First-principles data

| Crystal | Space group | Case | Theory | Result |
|---|---|---|---|---|
| cubic Laves phase NbCo2 | - | substitutional vanadium on the Co site, 1 of 16 replaced | MACE-MPA-0 (machine-learned potential) | substitutional energy -0.2 eV |
| rhombohedral SiSn | R3m | substitutional Sb on the Sn site (site 2 of 5), dopant: Sb, 20% | r2SCAN | unit cell dimension a 4.325 Å; cell length c 51.10 Å; average of the 4 shortest interatomic distances from the doping site 2.607 Å; lattice volume change on a per-atom basis 1.549 % |